Calculated properties

Q: What does HSE06 ΔSCF on r2SCAN geometries give for the Bi_Ge–Bi_Ge pair in diamond-cubic Ge (at the measured lattice, charge 0, atom: Bi with 6 Ge at 2.66 to 3.21 Å and 1 Bi at 3.30 Å, part of the defect) (remark: such values missed their lab check, which had only other elements; one k-point can split like atoms by about 0.3 eV; the frozen core may make Bi's shifts too large)?
A: The Bi 4f XPS chemical shift vs. Bi on the Ge site (q = +1) is -0.85 eV.